Q: What does r2SCAN+D3(BJ) give for CO2 [P42/mnm] (pressure: 2 GPa)?
A: The lowest zone-centre optic mode frequency (negative when imaginary) is 129.0 1/cm.